DFT results

DD-PBE0 on HSE06 geometries run on alpha-aluminum oxide (space group R-3c), carbon dopant on an oxygen site, charge -1, spin 1/2, about C2 symmetry, nucleus: Al with 1 C at 1.88 Å and 5 O at 1.88 to 2.06 Å, 1.88 Å from the atom with the most spin, mean of 2 alike finished: quadrupole coupling eQVzz/h of ²⁷Al = -16.0 MHz, net spin on the atom (in its Voronoi cell) = 0.018 electrons